Crystal	System	Method	Remark	s contribution to the local spin moment in the PAW sphere [electrons]	on-site p spin magnetisation within the PAW radius [electrons]
low-density amorphous InGaZnO4 (5.24 g/cm³)	O atom (neighbours Ga at 2.01 Å (which has 5 O), Zn at 2.07 Å (5 O), In at 2.16 Å (4 O), In at 2.35 Å (6 O); 2.1 Å from the defect) at an O vacancy (charge +1; the missing O was bonded to 2 In and 1 Ga; nearest metals In at 1.9 Å, In at 2.0 Å, Ga at 2.1 Å, Ga at 2.9 Å and In at 3.5 Å)	r²SCAN	a learned potential made the glass; this form is never the stable one in HSE06	0.010	0.083